Simulation summary

* monoclinic In₂GaAlP₄ (Cm), (010) surface plane, 6.0 Å film: DFT-PBE electron affinity 4.3 eV